DFT results

At the r²SCAN+U+rVV10 level, Cs2CaVBr6 (R-3m) shows an in-plane (ab) electron effective mass of 14 m_e. At the r²SCAN+rVV10 level, Cs4I3Cl (Cmmm) shows a mean Bader effective charge QB of Cs of 0.82 e, a mean Bader effective charge QB of I of -0.81 e and a mean Bader effective charge QB of Cl of -0.87 e.